Simulation summary

(001)-oriented anatase-type tin dioxide surface (I4_1/amd), d_slab = 10.4 Å
functional: HSE
remark: doubtful: the step to a band edge, which was taken from another method's bands, may not hold here
computed smallest direct gap: 1.202 eV
experiment: SnO2 (P42/mnm): band gap 3.5 eV (n-type electrode)

Sb2Se2Te (R3m)
functional: PBE0@PBE
remark: doubtful: the step to a band edge, which was taken from another method's bands, may not hold here
computed smallest direct gap: 0.614 eV